First-principles data

bare Si(100), with buckled dimers (p(2×2)), surface Si atom (bonded to 3 Si, and to Cl of the adsorbate; 0.3 Å below the adsorbate-free surface's top heavy atom; one of 3 alike) beside reacted InCl3 (split into In (on Si) and 3 × Cl (on Si)), coverage 0.85 per nm² | r2SCAN+rVV10 (remark: other products may be lower) | smallest bonded Si–Si distance 2.35 Å | maximum Si–Si bond length 2.42 Å | length of the Si-Cl bond to the adsorbed species 2.09 Å